r2SCAN meta-GGA run on ZnIn2GeP4 [No. 121] finished: computed Eg^dir = 1.24 eV
HSE06 hybrid DFT run on potassium tin oxide K2SnO2 [No. 2] finished: computed Eg^dir = 2.22 eV